With HSE, we obtain for an O vacancy near the interface of Al2O3 on cation-terminated In0.5Ga0.5As(001) (0.0 Å into the amorphous Al2O3 from interface 2, the lower cation-terminated (001) face of In0.5Ga0.5As against Al2O3, at a site bonded to 1 Al + 1 Ga + 1 In) (remark: one site in one model) a net magnetic moment (spin only) in charge state +2 of 0.00 μ_B and a shortest Al–Ga separation across the vacancy, charge state +2 of 3.31 Å.
With HSE, we obtain for V_Si near the SiO2/Si0.75Ge0.25(001) interface (Si0.75Ge0.25 pseudomorphic to Si) (2.0 Å inside the Si0.75Ge0.25 layer from interface no. 2, 4-fold Si coordination) (remark: one site in one model; the defect moves or rebonds away from this site) a net magnetic moment (spin only) in charge state 0 of 0.00 μ_B and a minimum Si–Si distance across the vacancy (q = 0) of 2.38 Å.
With HSE, we obtain for a near-interface O vacancy with added NH, for a-SiO2 on a-InGaZnO4 (at a depth of 5.6 Å in amorphous SiO2 from interface 1) (remark: one site in one model) a net magnetic moment (spin only) in charge state +2 of 0.00 μ_B.
Calculations on missing N atom near the interface of a Si4O5N2 film on Si(001) (at a depth of 2.1 Å in amorphous Si4O5N2 from interface 1, 3-fold coordinated by Si) with HSE (remark: one site in one model; the defect moves or rebonds away from this site) yield a net magnetic moment (spin only) in charge state +1 of 0.00 μ_B and a minimum Si–Si distance across the vacancy (q = +1) of 2.94 Å.
Calculations on a vacant O site with 2 N occupying 2 adjacent O sites, near the amorphous Al2O3/amorphous InGaZn4O7 interface (at a depth of 0.2 Å in amorphous Al2O3 from interface 1) with HSE (remark: one site in one model) yield a net magnetic moment (spin only) in charge state -1 of 1 μ_B and a maximum on-site spin moment from Hirshfeld partitioning, on Zn, charge state -1 of 0.28 μ_B.
With HSE, we obtain for Hf_Mo in free-standing monolayer 2H-MoTe2 (remark: the spin is unsure; such sites, shapes and spins missed their lab check) a total magnetic moment (spin only) in charge state +1 of 3 μ_B and a total magnetic moment (spin only) in charge state 0 of 2 μ_B.
Calculations on O_S in free-standing monolayer Janus 2H-WSSe with HSE (remark: such sites, shapes and spins missed their lab check) yield a total magnetic moment (spin only) in charge state 0 of 0.0 μ_B, a nearest-neighbor distance of the O atom (to W) in the 0 charge state of 2.06 Å and a net Bader charge of O in the 0 charge state of -1.15 e.
With HSE, we obtain for O_i near the a-HfO2/a-InGaZn4O7 interface (2.8 Å into the amorphous InGaZn4O7 from interface 1, bonded to 1 In + 1 O + 1 Zn at charge +1, bonded to 1 Ga + 3 Zn at charge -2) (remark: one site in one model) a net magnetic moment (spin only) in charge state 0 of 0.00 μ_B, a nearest-neighbor distance of the O atom, to O, charge state 0 of 1.44 Å and an intrinsic atomic orbital charge, O atom, q = 0 of -0.59 e.